At the B2GP-PLYP-D3(BJ)//ωB97X-D3(BJ) level, the gas-phase dissociative ionization e⁻ + O3 → O2 + O⁺ + 2 e⁻ (parent molecule: ozone) (remark: this method's mean absolute error is over its lab check's limit; the double hybrid and the other functionals disagree) shows a thermochemical threshold energy at 0 K of 13.80 eV. According to r2SCAN-D4//ωB97X-D3(BJ), the gas-phase dissociative electron attachment e⁻ + PCl2(OEt) → PCl2 + OEt⁻ (remark: not checked against measurements) has a thermochemical threshold energy at 0 K of 1.95 eV. According to CCSD(T)//ωB97X-D3(BJ), the gas-phase DEA reaction NbOF2 + e⁻ → NbOF⁻ + F (remark: not checked against measurements; some of this molecule's thresholds have a large triples correction; a ground state's spin is unsure) has a thermochemical threshold energy at 0 K of 4.97 eV. According to ωB97M-V//ωB97X-D3(BJ), the gas-phase ion-pair formation e⁻ + WF5(OtBu) → WF4(OtBu)⁺ (as loosely held pieces) + F⁻ + e⁻ (remark: not checked against measurements) has a thermochemical threshold energy at 0 K of 8.70 eV. At the r2SCAN-D4//ωB97X-D3(BJ) level, the gas-phase ion-pair formation e⁻ + SiH(NsBu2) → Si(NsBu2)⁺ + H⁻ + e⁻ (remark: not checked against measurements) shows a thermochemical threshold energy at 0 K of 8.29 eV. At the B2GP-PLYP-D3(BJ)//ωB97X-D3(BJ) level, the gas-phase ion-pair formation e⁻ + RuOBr4 → RuBr4⁺ + O⁻ + e⁻ (remark: not checked against measurements) shows a thermochemical threshold energy at 0 K of 11.19 eV. According to CCSD(T)//ωB97X-D3(BJ), the gas-phase dissociative ionization e⁻ + AsHMe2 → AsHMe + CH3⁺ + 2 e⁻ (remark: not checked against measurements) has a thermochemical threshold energy at 0 K of 12.49 eV. According to B2GP-PLYP-D3(BJ)//ωB97X-D3(BJ), the gas-phase dissociative ionization e⁻ + Ta(tBu)Cl4 → TaCl4⁺ + tBu + 2 e⁻ (remark: not checked against measurements) has a thermochemical threshold energy at 0 K of 9.11 eV. According to PBE0-D3(BJ)//ωB97X-D3(BJ), the gas-phase ion-pair formation e⁻ + HfF(NMe2)2 → Hf(NMe2)2⁺ + F⁻ + e⁻ (remark: not checked against measurements) has a thermochemical threshold energy at 0 K of 9.14 eV. At the B2GP-PLYP-D3(BJ)//ωB97X-D3(BJ) level, the gas-phase dissociative ionization e⁻ + ZrF(NMe2)2 → Zr(NMe2)2 + F⁺ + 2 e⁻ (remark: not checked against measurements; a ground state's spin is unsure) shows a thermochemical threshold energy at 0 K of 24.35 eV. According to r2SCAN-D4//ωB97X-D3(BJ), the gas-phase dissociative ionization e⁻ + AlH2(vinyl) → AlH(vinyl)⁺ + H + 2 e⁻ (remark: not checked against measurements) has a thermochemical threshold energy at 0 K of 10.23 eV. According to r2SCAN-D4//ωB97X-D3(BJ), the gas-phase dissociative electron attachment e⁻ + GeH2MeCl → GeH2Me + Cl⁻ (remark: not checked against measurements) has a thermochemical threshold energy at 0 K of 0.62 eV. At the ωB97M-V//ωB97X-D3(BJ) level, the gas-phase DEA reaction COBr2 + e⁻ → CBr2⁻ + O (remark: not checked against measurements) shows a thermochemical threshold energy at 0 K of 5.42 eV. At the PBE0-D3(BJ)//ωB97X-D3(BJ) level, the gas-phase ion-pair formation e⁻ + SeBr → Se⁺ + Br⁻ + e⁻ (remark: not checked against measurements) shows a thermochemical threshold energy at 0 K of 8.91 eV. At the ωB97M-V//ωB97X-D3(BJ) level, the gas-phase reaction e + GaFBr → GaF + Br⁺ + 2e (remark: not checked against measurements) shows a thermochemical threshold energy at 0 K of 12.91 eV. At the ωB97M-V//ωB97X-D3(BJ) level, the gas-phase ion-pair formation e⁻ + TaCl4(OSiMe3) → TaCl4⁻ + OSiMe3⁺ (rearranged) + e⁻ (remark: not checked against measurements; a ground state's spin is unsure) shows a thermochemical threshold energy at 0 K of 8.87 eV.